Calculated properties

PBEsol gives the band of the O-H stretch of weakly hydrogen-bonded OH bonded to Si (the highest in wavenumber of 3 such; 2 modes per cell) at the reacting site after the step Hf-O-H* + ZrCl4 → Hf-O-ZrCl3* + HCl (earlier: HfCl4 binds at O-H and loses Cl as HCl, then H2O replaces the grafted group's Cl with OH, releasing HCl (three times)) on α-cristobalite SiO2(101) with a single-silanol density of 4.9 nm⁻² (1.6 nm² cell) (remark: such values missed their lab check in r2SCAN+rVV10; the product may have lower forms) a harmonic wavenumber (intensity-weighted mean) of 3610 cm-1.